{"formula": "AgCa₃", "sg": "P6̄m2", "xc": "PBEsol", "N(E) within ~0.2 eV of E_F [states/eV per atom]": 0.871, "modulus of rigidity (Hill average) [GPa]": 8.24, "modulus of elasticity (Hill average) [GPa]": 21.93, "elastic modulus C11 [GPa]": 27.18, "elastic modulus C12 [GPa]": 18.84, "elastic modulus C13 [GPa]": 14.22}